{"formula": "LaVS₄", "sg": "I4₁/a", "xc": "PET-OMAD-S (machine-learned potential)", "arithmetic mean of the Voigt and Reuss shear moduli [GPa]": 14.97, "Hill-averaged Young's modulus [GPa]": 41.05, "C11 [GPa]": 75.44, "C12 [GPa]": 43.73, "C13 [GPa]": 44.19, "C33 [GPa]": 64.17}